{"formula": "Hf3SSe4Te", "sg": "P3m1", "case": "point defect Br_Te, 1 in 4", "xc": "PET-OMat-S (machine-learned potential)", "remark": "doubtful: it includes the strain energy of another functional's geometry", "ΔE_sub [eV]": -0.92}
{"formula": "PtAu intermetallic", "sg": "P-6m2", "case": "point defect Hg_Au, 1 in 18", "xc": "DFT (PBE)", "remark": "doubtful: it includes the strain energy of another functional's geometry", "ΔE_sub [eV]": -0.69}
{"formula": "Ta3Nb intermetallic", "sg": "Fm-3m", "case": "point defect W_Ta (next to 4 Nb and 4 Ta), 1 in 24", "xc": "DFT (PBEsol)", "ΔE_sub [eV]": -0.14}
{"formula": "LiMnPO4 (lithium manganese phosphate)", "sg": "I-4", "case": "point defect Cu_Mn, 1 in 5", "xc": "vdW-DF-cx", "remark": "doubtful: it includes the strain energy of another functional's geometry", "ΔE_sub [eV]": 2.16}
{"formula": "W3GeSi5", "sg": "Cm", "case": "point defect Al_Si (site 1 of 5), 1 in 15", "xc": "PET-OMat-S (machine-learned potential)", "ΔE_sub [eV]": 0.09}
{"formula": "InS (indium monosulfide)", "sg": "Pnnm", "case": "point defect Sn_In, 1 in 16", "xc": "DFT (LDA)", "remark": "doubtful: it relaxed to a cell whose proportions differ from the given one's by over 8%", "ΔE_sub [eV]": 0.67}
{"formula": "CuAlGeSe4", "sg": "I-4", "case": "point defect Hg_Al, 1 in 5", "xc": "DFT (PBE)", "remark": "doubtful: it includes the strain energy of another functional's geometry", "ΔE_sub [eV]": 2.32}
{"formula": "AuAlV2O7", "sg": "C2", "case": "Zr substituting for V, 1 in 6", "xc": "revPBE", "remark": "doubtful: it includes the strain energy of another functional's geometry", "ΔE_sub [eV]": -1.21}